Simulation summary

β-gallium(III) oxide, zirconium–zirconium defect pair (ZrGa–ZrGa) by DFT-HSE06 → net spin moment at charge +2 0 μ_B
sapphire (aluminum oxide), silicon–vacancy defect pair (SiAl–VAl) by DFT-HSE06 (remark: Si_Al–v_Al(+2) can rearrange into a lower defect; the host may rearrange around Si_Al–v_Al(+2); Si_Al–v_Al can rearrange into a lower defect) → net spin moment at charge +2 2 μ_B
zinc-blende ZnS, vacancy–hydrogen defect pair (V_Zn–H_i) by DFT-HSE06 (remark: the host may rearrange around v_Zn–H_i(+1)) → net spin moment at charge +1 0 μ_B
ferroelectric orthorhombic hafnia, aluminum–hydrogen defect pair (Al_Hf–H_i) by DFT-HSE06 → net spin moment at charge +1 1 μ_B, net spin moment at charge 0 0 μ_B, net spin moment at charge -2 0 μ_B
monoclinic zirconium dioxide (P2_1/c), scandium incorporated on the zirconium sublattice (ScZr) by DFT-HSE06 → net spin moment at charge 0 1 μ_B, net spin moment at charge -1 0 μ_B
low quartz (silicon dioxide), carbon–zirconium defect pair (CO–ZrSi) by DFT-HSE06 (remark: C_O–Zr_Si(+2) may not be converged) → net spin moment at charge +2 0 μ_B
bixbyite indium(III) oxide (Ia-3), vacancy–vacancy defect pair (VIn–VO) by DFT-HSE06 (remark: the host may rearrange around v_In–v_O(+2)) → net spin moment at charge +2 1 μ_B
diamond cubic Si (Fd-3m), Sn on Si's site next to interstitial Si by DFT-HSE06 → net spin moment at charge +2 0 μ_B, net spin moment at charge 0 0 μ_B, net spin moment at charge -1 1 μ_B
zinc-blende cadmium telluride (F-43m), vacancy–hydrogen defect pair (V_Cd–H_i) by DFT-HSE06 → net spin moment at charge +1 0 μ_B, net spin moment at charge -1 0 μ_B
alpha-germanium, silicon–lithium defect pair (Si_Ge–Li_i) by DFT-HSE06 → net spin moment at charge +1 0 μ_B
zinc-blende gallium(III) arsenide (F-43m), zinc–vacancy defect pair (ZnGa–VAs) by DFT-HSE06 → net spin moment at charge +2 0 μ_B, net spin moment at charge 0 0 μ_B
ordered Hf0.5Zr0.5O2 (Pc), aluminum–hydrogen defect pair (Al_Hf–H_i), an ordered alloy by DFT-HSE06 → net spin moment at charge +1 1 μ_B, net spin moment at charge 0 0 μ_B, net spin moment at charge -2 0 μ_B